Calculated properties

Ti3Co4 (I4/mmm) / PBEsol / bulk modulus: 170 GPa